Simulation summary

Formula & Symmetry & Functional & Volume [Å³/atom] \\
\hline
Ti2NbMo3 & Pm & r2SCAN meta-GGA & 16 \\